Relaxed structures from a DFT study of interstitial C near the interface of Al2O3 on 4H-SiC(0001)

They can include metastable forms and reference structures, such as a clean host or a free molecule. Learned potentials proposed many of the starting structures, and made any amorphous part.

A periodic cell (Al50C76H4O81Si75), relaxed in r2SCAN:
286
Lattice="11.0974 0 0 -0.4268 11.0892 0 0.2194 0.2714 24.2736" pbc="T T T"
C 8.154 0.782 0.129
C 10.3 3.06 0.23
C 7.29 3.735 0.231
C 4.25 4.427 0.192
C 0.416 8.177 0.247
C 5.553 9.615 0.185
C 0.028 0.069 0.278
C 5.148 1.504 0.322
C 6.436 6.634 0.282
C 3.378 7.506 0.289
C 8.664 8.894 0.253
C 2.559 10.467 0.295
C 2.184 2.321 0.379
C 1.258 5.219 0.388
C 9.426 5.957 0.446
Si 6.459 0.252 0.805
Si 8.579 2.503 0.801
Si 5.58 3.257 0.849
Si 4.693 6.176 0.786
Si 6.858 8.383 0.791
Si 0.43 1.818 0.883
Si 7.696 5.431 0.929
Si 1.675 6.987 0.902
Si 3.891 9.194 0.905
Si 0.844 9.884 0.889
Si 8.973 10.668 0.853
Si 3.464 1.061 0.988
Si 2.605 4.037 1.008
Si 9.88 7.673 1.005
Si 10.672 4.717 1.062
C 6.439 0.28 2.73
C 8.57 2.502 2.737
C 4.694 6.208 2.724
C 6.878 8.423 2.718
C 3.442 1.042 2.833
C 0.461 1.781 2.783
C 5.571 3.251 2.759
C 7.7 5.45 2.811
C 1.716 6.944 2.799
C 3.858 9.186 2.782
C 0.882 9.907 2.781
C 8.994 10.646 2.756
C 2.585 4.006 2.856
C 10.685 4.719 2.895
C 9.847 7.685 2.855
Si 1.726 0.539 3.424
Si 9.839 1.282 3.399
Si 6.861 2.01 3.372
Si 3.881 2.771 3.442
Si 8.965 4.213 3.446
Si 5.983 4.977 3.399
Si 3.011 5.737 3.434
Si 8.126 7.184 3.418
Si 5.153 7.929 3.363
Si 2.155 8.672 3.418
Si 10.267 9.421 3.424
Si 7.286 10.145 3.38
Si 4.314 10.893 3.416
Si 0.879 3.489 3.469
Si 0.025 6.455 3.474
C 1.73 0.533 5.314
C 9.84 1.279 5.303
C 6.852 2.01 5.283
C 3.871 2.757 5.327
C 0.882 3.488 5.346
C 8.977 4.223 5.333
C 5.988 4.974 5.298
C 3.011 5.719 5.325
C 0.023 6.449 5.348
C 8.126 7.188 5.31
C 5.146 7.926 5.276
C 2.156 8.664 5.31
C 10.267 9.417 5.312
C 7.28 10.142 5.283
C 4.296 10.886 5.305
Si 6.43 0.284 5.918
Si 3.44 1.027 5.934
Si 0.451 1.762 5.945
Si 8.55 2.5 5.937
Si 5.582 3.248 5.93
Si 7.697 5.463 5.935
Si 4.72 6.206 5.932
Si 9.834 7.689 5.938
Si 6.848 8.42 5.921
Si 3.867 9.156 5.923
Si 0.878 9.894 5.937
Si 8.981 10.643 5.924
Si 2.591 3.989 5.953
Si 10.69 4.72 5.959
Si 1.731 6.941 5.955
C 6.42 0.277 7.805
C 3.439 1.024 7.818
C 0.456 1.758 7.829
C 8.546 2.499 7.827
C 5.585 3.247 7.819
C 2.591 3.981 7.84
C 10.692 4.718 7.842
C 7.706 5.466 7.819
C 4.72 6.199 7.821
C 1.727 6.927 7.838
C 9.834 7.688 7.816
C 6.844 8.416 7.808
C 3.857 9.151 7.816
C 0.879 9.88 7.821
C 8.978 10.64 7.811
Si 8.113 0.771 8.447
Si 5.152 1.518 8.438
Si 10.259 2.984 8.448
Si 8.548 8.913 8.445
Si 5.564 9.639 8.448
Si 10.697 11.113 8.435
Si 2.169 2.255 8.463
Si 7.282 3.754 8.47
Si 4.304 4.471 8.461
Si 1.306 5.202 8.479
Si 9.411 5.969 8.456
Si 6.427 6.691 8.457
Si 3.434 7.422 8.454
Si 0.443 8.152 8.464
Si 2.58 10.392 8.452
C 8.092 0.765 10.348
C 5.154 1.523 10.312
C 10.25 2.971 10.328
C 9.423 5.986 10.329
C 6.43 6.687 10.343
C 3.42 7.405 10.344
C 8.538 8.921 10.33
C 5.542 9.625 10.343
C 10.702 11.097 10.313
C 2.179 2.255 10.38
C 7.29 3.772 10.389
C 4.308 4.458 10.361
C 1.307 5.179 10.389
C 0.447 8.133 10.366
C 2.575 10.397 10.355
Si 0.451 1.739 10.903
Si 8.535 2.492 10.914
Si 3.831 9.121 10.931
Si 8.976 10.643 10.901
Si 6.376 0.253 10.971
Si 3.469 1.033 10.969
Si 5.596 3.231 10.972
Si 2.608 3.977 10.99
Si 10.664 4.714 10.953
Si 7.744 5.519 11.024
Si 4.731 6.194 10.954
Si 1.727 6.892 10.995
Si 9.818 7.706 10.984
Si 6.824 8.411 10.98
Si 0.873 9.857 10.951
H 0.465 1.68 12.377
H 4.698 6.186 12.448
O 10.544 4.696 12.536
O 9.093 10.739 12.536
O 6.164 0.208 12.6
O 3.634 1.087 12.646
O 8.464 2.456 12.577
O 5.592 3.122 12.64
O 6.837 8.314 12.595
O 3.674 9.168 12.574
O 0.824 9.65 12.595
O 2.773 3.991 12.667
O 7.923 5.718 12.652
O 1.833 6.853 12.661
O 9.669 7.911 12.659
Al 4.183 10.708 13.43
Al 8.048 7.387 13.48
Al 9.623 1.095 13.711
Al 3.949 2.81 13.669
Al 9.383 4.092 13.695
Al 1.983 8.481 13.708
Al 10.197 9.482 13.661
Al 6.916 2.348 13.825
Al 2.621 5.453 13.949
O 10.383 2.643 14.132
O 10.561 11.164 14.363
O 7.979 0.933 14.497
O 8.421 9.172 14.549
O 2.675 10.16 14.55
O 7.783 3.764 14.619
O 2.144 1.841 14.749
O 5.228 1.913 14.703
O 3.979 4.394 14.752
O 2.924 7.122 14.762
O 0.385 8.678 14.773
Al 7.011 10.38 14.827
Al 1.185 11.204 14.839
O 5.203 10.145 14.859
Al 0.767 2.908 15.026
O 1.308 4.636 14.955
O 9.813 5.199 15.088
O 7.77 6.856 15.182
Al 7.996 5.152 15.76
Al 0.188 5.561 15.992
Al 3.975 9.567 16.068
Al 8.124 8.396 16.242
Al 4.945 1.421 16.345
Al 4.511 4.445 16.435
Al 2.939 7.206 16.542
O 11.059 2.461 16.598
Al 0.409 8.653 16.61
O 7.196 9.988 16.565
O 0.684 10.794 16.56
O 1.037 6.934 16.683
O 6.317 4.411 16.757
O 2.37 8.938 16.814
O 3.581 11.141 16.886
O 4.609 8.022 16.951
O 9.708 8.593 17.066
O 6.473 1.381 17.194
O 4.149 2.825 17.151
O 3.297 5.55 17.277
O 8.941 5.108 17.35
Al 0.344 1.046 17.563
O 0.388 4.753 17.635
O 7.319 7.396 17.612
Al 10.111 3.609 17.737
Al 6.923 3.03 17.789
Al 2.042 10.527 17.755
O 8.615 2.684 18.092
Al 6.735 10.937 18.052
O 1.972 1.177 18.318
Al 1.908 5.231 18.412
Al 8.62 6.496 18.384
Al 5.828 8.039 18.423
O 10.195 0.208 18.5
Al 3.341 2.24 18.598
O 0.546 9.104 18.557
O 5.38 9.893 18.599
Al 9.854 9.326 18.885
O 7.946 9.704 18.988
O 10.728 2.617 19.186
O 2.409 3.632 19.231
O 2.652 10.056 19.331
Al 9.2 1.492 19.41
O 6.171 3.55 19.395
O 4.589 1.286 19.516
O 9.626 7.45 19.467
O 7.376 0.998 19.568
O 5.32 6.517 19.587
O 1.655 6.474 19.681
Al 4.241 10.59 19.689
O 8.115 5.553 19.803
Al 1.699 8.499 19.811
C 7.35 8.813 19.782
Al 6.437 5.197 20.003
Al 1.055 2.858 20.129
Al 5.989 2.096 20.453
O 3.247 8.165 20.671
O 9.952 9.792 20.757
O 1.532 1.364 21.03
Al 9.389 6.321 20.959
Al 4.355 6.944 21.075
O 9.645 1.233 21.204
O 0.684 4.187 21.198
Al 1.5 5.822 21.422
O 4.471 10.322 21.431
Al 8.439 9.065 21.494
O 1.214 9.249 21.511
Al 10.713 11.306 21.457
O 4.431 2.59 21.638
O 3.39 5.496 21.624
O 11.021 6.872 21.707
O 7.209 2.359 21.838
O 6.416 5.133 21.833
O 9.259 4.671 22.013
O 8.292 7.28 21.952
O 5.651 7.874 21.954
O 7.261 10.379 22.003
Al 2.987 1.472 22.125
Al 2.933 9.371 22.059
Al 8.28 0.959 22.373
Al 7.664 3.966 22.539
Al 5.726 9.627 22.488
Al 3.935 4.086 22.624
Al 6.797 6.749 22.647
Al 0.017 8.46 22.617
Al 10.839 4.178 22.737
O 2.73 10.986 23.046
O 0.34 0.357 23.124
O 3.384 8.051 23.144
O 9.41 9.158 23.102
O 2.573 2.838 23.18
O 1.183 5.282 23.231
H 5.344 1.774 23.501
H 9.671 6.264 23.632

A periodic cell (Al50C76H4O81Si75, charge -1, net moment 1 μB), relaxed in r2SCAN:
286
Lattice="11.0974 0 0 -0.4268 11.0892 0 0.2194 0.2714 24.2736" pbc="T T T"
C 8.199 0.826 0.148
C 4.252 4.438 0.147
C 6.421 6.676 0.131
C 10.313 3.078 0.237
C 7.291 3.749 0.235
C 0.444 8.196 0.178
C 8.67 8.892 0.234
C 5.599 9.709 0.199
C 2.601 10.437 0.241
C 0.065 0.077 0.293
C 5.173 1.527 0.31
C 2.211 2.309 0.353
C 1.277 5.231 0.374
C 9.442 5.978 0.419
C 3.417 7.466 0.379
Si 6.872 8.413 0.732
Si 6.502 0.307 0.834
Si 8.598 2.538 0.815
Si 5.585 3.279 0.835
Si 4.721 6.169 0.781
Si 9.001 10.673 0.836
Si 0.454 1.832 0.871
Si 7.695 5.471 0.852
Si 1.693 7.003 0.9
Si 3.946 9.198 0.888
Si 0.874 9.877 0.862
Si 3.488 1.057 0.951
Si 2.62 4.04 0.977
Si 9.909 7.695 0.969
Si 10.689 4.742 1.052
C 6.47 0.309 2.742
C 8.591 2.525 2.74
C 5.588 3.266 2.747
C 4.732 6.208 2.717
C 6.893 8.433 2.681
C 9.021 10.655 2.742
C 3.469 1.037 2.804
C 0.486 1.794 2.77
C 2.606 4.011 2.832
C 7.712 5.479 2.76
C 1.722 6.951 2.804
C 9.877 7.699 2.831
C 3.891 9.19 2.767
C 0.917 9.911 2.76
C 10.705 4.736 2.884
Si 5.185 7.935 3.348
Si 1.752 0.545 3.402
Si 9.862 1.296 3.386
Si 6.884 2.034 3.373
Si 3.902 2.777 3.42
Si 8.981 4.241 3.422
Si 6.011 4.99 3.386
Si 3.035 5.745 3.412
Si 8.149 7.204 3.385
Si 2.183 8.676 3.406
Si 10.297 9.43 3.405
Si 7.312 10.153 3.362
Si 4.343 10.899 3.404
Si 0.899 3.503 3.452
Si 0.043 6.469 3.471
C 1.758 0.545 5.295
C 9.866 1.292 5.289
C 6.878 2.026 5.278
C 3.897 2.766 5.307
C 0.906 3.501 5.33
C 8.999 4.243 5.313
C 6.019 4.987 5.286
C 3.041 5.73 5.307
C 0.048 6.463 5.344
C 8.154 7.205 5.287
C 5.176 7.939 5.263
C 2.189 8.678 5.301
C 10.299 9.43 5.296
C 7.309 10.152 5.269
C 4.325 10.897 5.293
Si 6.46 0.296 5.907
Si 3.468 1.037 5.919
Si 0.478 1.773 5.931
Si 8.578 2.518 5.923
Si 5.609 3.263 5.918
Si 2.617 4.001 5.934
Si 10.713 4.734 5.945
Si 7.725 5.482 5.922
Si 4.75 6.221 5.92
Si 1.761 6.954 5.942
Si 9.861 7.703 5.926
Si 6.878 8.433 5.912
Si 3.9 9.169 5.917
Si 0.909 9.908 5.926
Si 9.012 10.654 5.912
C 6.453 0.291 7.792
C 3.469 1.036 7.801
C 0.485 1.768 7.815
C 8.577 2.515 7.812
C 5.614 3.265 7.804
C 2.62 3.995 7.819
C 10.719 4.729 7.826
C 7.738 5.484 7.805
C 4.752 6.219 7.81
C 1.763 6.944 7.826
C 9.865 7.702 7.804
C 6.876 8.431 7.803
C 3.896 9.169 7.812
C 0.913 9.898 7.81
C 9.012 10.653 7.799
Si 8.148 0.784 8.436
Si 5.182 1.534 8.42
Si 2.198 2.268 8.444
Si 10.289 2.995 8.438
Si 4.332 4.491 8.441
Si 9.442 5.982 8.448
Si 8.581 8.927 8.443
Si 2.615 10.405 8.447
Si 10.729 11.125 8.436
Si 7.316 3.773 8.457
Si 1.333 5.217 8.46
Si 6.462 6.706 8.457
Si 3.47 7.444 8.453
Si 0.476 8.171 8.45
Si 5.604 9.658 8.456
C 8.132 0.775 10.33
C 5.184 1.544 10.288
C 10.279 2.978 10.318
C 4.333 4.482 10.336
C 9.459 5.994 10.318
C 6.469 6.7 10.342
C 3.463 7.438 10.348
C 0.486 8.154 10.343
C 8.579 8.931 10.321
C 2.616 10.412 10.349
C 10.736 11.107 10.32
C 2.207 2.27 10.351
C 7.326 3.79 10.372
C 1.333 5.196 10.365
C 5.597 9.651 10.36
Si 0.484 1.753 10.904
Si 8.562 2.496 10.901
Si 5.624 3.257 10.93
Si 10.692 4.719 10.948
Si 4.767 6.214 10.949
Si 9.007 10.648 10.919
Si 6.418 0.293 10.971
Si 3.497 1.051 10.951
Si 2.631 3.993 10.95
Si 7.787 5.537 11.041
Si 1.758 6.913 10.965
Si 9.862 7.714 10.97
Si 6.881 8.418 11.006
Si 3.89 9.16 10.955
Si 0.916 9.869 10.958
H 0.52 1.708 12.377
H 4.733 6.187 12.44
O 10.57 4.656 12.529
O 6.21 0.361 12.602
O 3.644 1.127 12.622
O 8.443 2.432 12.557
O 5.605 3.172 12.597
O 2.779 3.997 12.627
O 1.843 6.863 12.623
O 9.753 7.883 12.622
O 6.919 8.283 12.604
O 3.795 9.252 12.6
O 0.905 9.661 12.598
O 9.09 10.723 12.553
O 7.99 5.707 12.669
Al 4.284 10.819 13.478
Al 4 2.863 13.575
Al 8.106 7.412 13.585
Al 6.911 2.322 13.745
Al 9.359 4.083 13.674
Al 2.014 8.461 13.688
Al 10.183 9.4 13.722
Al 9.595 1.019 13.772
Al 2.583 5.41 13.934
O 10.348 2.602 14.128
O 10.524 11.095 14.418
O 7.986 1 14.601
O 5.139 1.893 14.621
O 7.743 3.745 14.573
O 8.704 8.876 14.637
O 2.733 10.117 14.581
O 3.963 4.377 14.714
O 2.879 7.066 14.722
O 2.081 1.703 14.813
O 0.484 8.7 14.775
O 1.276 4.559 14.928
Al 1.15 11.071 14.874
Al 0.738 2.808 15.035
O 9.763 5.204 15.058
O 5.2 10.417 15.09
O 7.618 6.79 15.266
Al 7.911 5.092 15.754
Al 6.712 11.139 15.774
Al 0.15 5.515 15.943
Al 3.876 9.583 16.032
Al 4.757 1.362 16.256
Al 8.137 8.357 16.262
Al 4.48 4.373 16.407
Al 2.911 7.153 16.494
O 11.036 2.355 16.606
O 1.024 6.875 16.648
Al 0.433 8.616 16.608
O 0.68 10.656 16.608
O 6.268 4.288 16.742
O 4.61 7.99 16.665
O 6.414 1.327 16.866
O 2.376 8.867 16.871
O 7.424 10.003 16.899
O 3.507 11.08 16.983
O 4.032 2.768 17.081
O 9.744 8.457 17.141
O 3.261 5.491 17.227
O 8.851 5.054 17.331
Al 0.322 0.92 17.548
O 0.325 4.69 17.561
Al 6.895 2.841 17.703
Al 10.056 3.543 17.702
O 7.233 7.489 17.786
Al 2.028 10.433 17.91
O 8.601 2.543 17.973
Al 1.842 5.14 18.338
Al 5.422 7.751 18.25
O 1.908 1.07 18.371
Al 8.56 6.449 18.39
Al 3.292 2.146 18.555
O 0.662 9.017 18.596
O 9.805 11.177 18.559
Al 7.169 10.249 18.689
Al 9.964 9.025 18.934
O 5.568 9.514 18.903
O 10.673 2.608 19.184
O 2.347 3.559 19.163
O 3.648 7.641 19.211
O 4.579 1.218 19.345
Al 9.224 1.409 19.341
O 5.466 6.03 19.256
O 6.276 3.25 19.373
O 9.757 7.233 19.438
O 7.511 0.759 19.489
O 2.761 10 19.512
Al 1.984 8.27 19.598
O 1.604 6.324 19.673
O 8.325 9.37 19.666
O 8.184 5.404 19.789
Al 4.399 10.526 19.809
Al 6.566 4.875 19.943
Al 1.018 2.833 20.125
Al 4.154 6.447 20.367
Al 5.918 1.853 20.535
O 1.598 1.353 21.025
Al 9.303 6.283 20.951
O 10.427 9.639 21.077
O 9.75 1.2 21.175
O 0.613 4.135 21.215
O 5.434 0.245 21.367
O 3.265 5.346 21.441
Al 1.385 5.81 21.419
O 1.651 8.443 21.389
Al 8.577 9.193 21.448
Al 11.245 0.28 21.483
O 4.427 2.649 21.544
O 5.192 7.401 21.512
O 8.035 7.433 21.624
C 4.873 8.774 21.619
O 7.295 2.348 21.815
O 6.411 5.049 21.764
O 10.864 6.756 21.77
Al 3.14 1.403 22.03
O 7.497 10.478 22.048
O 9.193 4.701 22.076
Al 3.032 9.086 22.25
Al 8.424 1.056 22.388
Al 6.611 6.772 22.43
Al 0.049 8.432 22.442
Al 5.824 10.171 22.487
Al 7.63 3.952 22.552
Al 3.905 4.074 22.562
Al 10.791 4.211 22.745
O 2.84 10.821 22.93
O 0.428 0.335 23.146
O 9.384 9.008 23.116
O 2.659 2.727 23.161
O 1.209 5.251 23.224
O 3.207 7.699 23.277
H 5.399 1.797 23.488
H 9.729 6.303 23.608

A periodic cell (Al50C76H4O81Si75, charge -2), relaxed in r2SCAN:
286
Lattice="11.0974 0 0 -0.4268 11.0892 0 0.2194 0.2714 24.2736" pbc="T T T"
C 8.174 0.794 0.134
C 10.323 3.119 0.233
C 7.315 3.755 0.191
C 4.297 4.475 0.193
C 6.462 6.684 0.166
C 0.428 8.229 0.173
C 5.574 9.659 0.224
C 0.027 0.151 0.289
C 5.179 1.553 0.338
C 8.661 8.941 0.265
C 2.603 10.542 0.331
C 2.227 2.383 0.367
C 1.28 5.281 0.375
C 9.451 6.008 0.409
C 3.442 7.584 0.352
Si 6.485 0.288 0.809
Si 8.605 2.535 0.773
Si 5.617 3.305 0.849
Si 4.744 6.226 0.764
Si 6.877 8.428 0.774
Si 0.862 9.945 0.829
Si 0.463 1.885 0.876
Si 7.715 5.476 0.853
Si 1.694 7.06 0.852
Si 8.993 10.709 0.879
Si 3.494 1.13 1.007
Si 2.641 4.101 0.977
Si 10.698 4.776 1.05
Si 9.909 7.728 0.965
Si 3.922 9.27 0.96
C 6.467 0.34 2.739
C 8.6 2.557 2.721
C 4.737 6.271 2.71
C 6.902 8.47 2.71
C 0.907 9.975 2.748
C 3.476 1.117 2.848
C 0.496 1.855 2.778
C 5.607 3.312 2.759
C 2.617 4.077 2.837
C 7.728 5.51 2.761
C 1.754 7.019 2.768
C 9.882 7.744 2.827
C 3.893 9.267 2.825
C 9.016 10.702 2.772
C 10.715 4.786 2.882
Si 1.755 0.607 3.406
Si 9.872 1.345 3.386
Si 6.895 2.07 3.365
Si 3.912 2.846 3.437
Si 8.993 4.276 3.415
Si 6.021 5.041 3.38
Si 3.047 5.808 3.407
Si 0.063 6.523 3.448
Si 8.158 7.24 3.388
Si 5.184 7.994 3.363
Si 2.183 8.745 3.404
Si 10.3 9.481 3.403
Si 7.31 10.198 3.375
Si 4.346 10.969 3.431
Si 0.914 3.561 3.454
C 1.763 0.605 5.297
C 9.876 1.35 5.29
C 6.887 2.08 5.277
C 3.905 2.835 5.322
C 0.919 3.561 5.333
C 9.011 4.293 5.309
C 6.026 5.045 5.284
C 3.047 5.793 5.305
C 0.063 6.52 5.325
C 8.161 7.252 5.286
C 5.18 7.994 5.273
C 2.187 8.738 5.3
C 10.304 9.482 5.292
C 7.31 10.206 5.277
C 4.33 10.965 5.313
Si 6.465 0.355 5.912
Si 3.471 1.104 5.926
Si 0.487 1.834 5.93
Si 8.586 2.572 5.92
Si 5.618 3.323 5.921
Si 2.625 4.067 5.943
Si 10.727 4.792 5.937
Si 7.734 5.532 5.919
Si 4.755 6.276 5.922
Si 1.768 7.014 5.941
Si 9.868 7.754 5.911
Si 6.882 8.485 5.909
Si 3.902 9.231 5.915
Si 0.912 9.97 5.918
Si 9.018 10.709 5.904
C 6.459 0.355 7.791
C 3.471 1.106 7.809
C 0.495 1.835 7.813
C 8.585 2.574 7.808
C 5.62 3.326 7.811
C 2.627 4.062 7.832
C 10.732 4.791 7.821
C 7.745 5.536 7.803
C 4.755 6.274 7.81
C 1.767 7.007 7.826
C 9.868 7.756 7.783
C 6.88 8.488 7.792
C 3.901 9.234 7.806
C 0.917 9.968 7.793
C 9.019 10.711 7.787
Si 11.16 0.102 8.423
Si 8.157 0.841 8.422
Si 5.187 1.596 8.423
Si 10.298 3.058 8.429
Si 9.452 6.037 8.438
Si 6.465 6.764 8.445
Si 3.479 7.51 8.448
Si 0.473 8.247 8.423
Si 8.586 8.982 8.422
Si 5.612 9.721 8.446
Si 2.618 10.469 8.441
Si 2.203 2.339 8.459
Si 7.322 3.826 8.46
Si 4.337 4.551 8.46
Si 1.341 5.28 8.477
C 8.144 0.83 10.307
C 5.188 1.604 10.29
C 10.291 3.043 10.3
C 9.467 6.047 10.308
C 6.47 6.759 10.318
C 3.474 7.514 10.332
C 0.469 8.251 10.289
C 8.581 8.984 10.293
C 5.612 9.723 10.345
C 2.617 10.48 10.334
C 10.735 11.182 10.302
C 2.212 2.348 10.375
C 7.334 3.834 10.381
C 4.342 4.544 10.367
C 1.342 5.27 10.396
Si 0.485 1.819 10.903
Si 8.588 2.541 10.883
Si 1.743 7.033 10.922
Si 9.868 7.772 10.936
Si 3.905 9.24 10.944
Si 0.912 9.951 10.943
Si 9.012 10.695 10.887
Si 6.435 0.36 10.955
Si 3.497 1.11 10.95
Si 5.631 3.308 10.954
Si 2.645 4.069 11.012
Si 10.693 4.776 10.96
Si 7.784 5.592 11.015
Si 4.771 6.291 10.954
Si 6.885 8.474 10.986
H 0.494 1.766 12.377
H 4.758 6.283 12.44
O 8.507 2.401 12.538
O 10.535 4.638 12.536
O 1.714 7.129 12.521
O 9.081 10.727 12.522
O 6.267 0.479 12.599
O 3.646 1.174 12.613
O 5.625 3.172 12.628
O 7.941 5.761 12.628
O 9.749 7.912 12.583
O 6.919 8.334 12.581
O 3.863 9.37 12.573
O 0.887 9.808 12.586
O 2.849 4.03 12.709
Al 8.075 7.389 13.544
Al 4.315 10.913 13.511
Al 4.069 2.831 13.628
Al 1.973 8.48 13.635
Al 6.942 2.229 13.671
Al 9.392 3.982 13.698
Al 10.113 9.412 13.67
Al 9.573 0.988 13.773
O 10.355 2.53 14.19
Al 2.68 5.145 14.223
O 7.741 3.674 14.503
O 10.427 11.053 14.462
O 7.972 0.956 14.593
O 5.075 1.683 14.609
O 2.824 6.902 14.627
O 8.671 8.842 14.595
O 2.729 10.038 14.572
O 0.466 8.795 14.715
Al 1.069 10.894 14.84
O 2.034 1.516 14.878
O 4.027 4.179 14.935
O 1.251 4.374 15.01
Al 0.732 2.636 15.131
O 9.742 5.089 15.079
O 5.215 10.32 15.062
O 7.653 6.706 15.201
Al 7.9 4.991 15.726
Al 6.687 11.085 15.75
Al 0.107 5.372 15.983
Al 3.859 9.505 15.969
Al 8.162 8.292 16.21
Al 4.72 1.306 16.305
Al 2.775 7.069 16.379
O 0.861 6.845 16.481
Al 0.323 8.556 16.538
O 4.533 7.917 16.571
O 0.624 10.536 16.615
O 11.062 2.232 16.72
O 6.364 4.179 16.701
Al 4.528 4.376 16.815
O 2.291 8.748 16.782
O 6.399 1.254 16.88
O 7.398 9.943 16.858
O 3.01 5.43 17.04
O 3.516 10.96 17.012
O 9.707 8.469 17.116
O 4.056 2.647 17.255
O 8.843 4.891 17.352
Al 0.309 0.758 17.604
O 0.315 4.601 17.619
O 7.294 7.383 17.609
Al 6.965 2.782 17.692
Al 10.059 3.426 17.782
Al 1.982 10.237 17.84
O 8.632 2.357 17.989
Al 5.574 7.724 18.017
Al 1.892 4.964 18.355
Al 8.473 6.292 18.375
O 1.922 0.829 18.452
O 0.566 8.92 18.635
Al 7.104 10.217 18.624
O 9.728 11.069 18.571
Al 3.26 1.971 18.682
O 4.738 4.965 18.687
O 5.526 9.43 18.754
Al 9.857 8.941 18.978
O 2.29 3.39 19.2
O 2.83 9.513 19.249
O 10.602 2.553 19.334
C 4.967 6.405 19.277
O 9.718 7.081 19.343
Al 9.208 1.285 19.424
O 6.39 3.195 19.361
O 1.681 6.255 19.542
O 7.387 0.675 19.554
O 4.579 1.018 19.553
Al 1.793 8.066 19.588
O 8.12 9.191 19.57
Al 4.305 10.316 19.629
Al 6.212 4.968 19.819
O 7.933 5.429 19.807
Al 0.958 2.82 20.239
Al 6.036 1.87 20.438
Al 9.32 6.231 20.889
O 10.108 9.451 20.915
Al 4.154 6.846 20.95
O 1.583 1.372 21.094
O 9.656 0.873 21.169
O 0.667 4.225 21.221
O 2.575 7.796 21.198
Al 1.524 5.904 21.44
Al 8.385 9.111 21.373
O 4.327 10.071 21.371
Al -0.193 11.106 21.544
O 4.511 2.533 21.593
O 10.996 6.899 21.637
O 3.344 5.395 21.665
O 8.172 7.329 21.72
O 7.276 2.197 21.816
O 6.306 4.95 21.811
O 5.517 7.736 21.785
O 1.102 9.782 21.844
O 9.219 4.674 22.004
O 7.105 10.229 21.99
Al 3.058 1.517 22.132
Al 2.778 9.432 22.154
Al 8.313 0.781 22.386
Al 7.633 3.87 22.471
Al 6.717 6.664 22.465
Al -0.116 8.544 22.455
Al 4.098 4.086 22.589
Al 5.527 9.429 22.556
Al 10.827 4.253 22.742
O 9.307 9.175 23.114
O 2.893 11.113 23.113
O 11.194 0.625 23.165
O 2.678 2.892 23.18
O 1.149 5.369 23.237
O 3.72 8.473 23.294
H 5.373 1.808 23.519
H 9.725 6.326 23.594
